First-principles data

[ωB97M-V/C-PCM//B3LYP-D4] hydrolysis of the Si–H bond of SiF3-H in water, 3 further explicit waters, in pure water, associative path (remark: this method missed its lab check; the change with temperature is unreliable): log10 of the Eyring rate per bond in s⁻¹ (80 °C, in pure water) = 1.2, log10 of the Eyring rate per bond in s⁻¹ (160 °C, in pure water) = 1.9
[PBE0-D3(BJ)/SMD//B3LYP-D4] Al-O bond breaking by HF(aq) in Al2O3 modeled as an AlF2(H2O)-OAl(OH)2(H2O) cluster, 3 further explicit waters, etchant at 1 mol/L, a path on which the metal first binds the new group (remark: this method missed its lab check; the change with temperature is unreliable; the metal has fewer neighbors than in many solids, so may react far more easily than its film; the metal may hold too few waters; ωB97M-V's barriers on metals are below measured ones; forms with a further bridge, which can be much lower, were left out): log10 of the Eyring rate per bond in s⁻¹ (80 °C, 1 mol/L of etchant) = 7.2
[LC-ωPBE-D3(BJ)/SMD//B3LYP-D4] NH3-assisted hydrolysis of the Si–H bond of the silicon cluster model Si(SiH3)3-H in aqueous solution, 3 further explicit waters, etchant at 1 mol/L, associative path (remark: this method missed its lab check; the change with temperature is unreliable): log10 of the Eyring rate per bond in s⁻¹ (80 °C, 1 mol/L of etchant) = -4.3
[PBE0-D3(BJ)/SMD//B3LYP-D4] aqueous cleavage of the Si-O bond of Si(OH)2(O⁻)-OSiH3 (a cluster model of SiO2 in an alkali) by OH⁻, 3 further explicit waters, etchant at 1 mol/L, associative path (remark: this method missed its lab check; the change with temperature is unreliable; continuum solvation is poor at so high a charge): log10 of the Eyring rate per bond in s⁻¹ (80 °C, 1 mol/L of etchant) = 2.5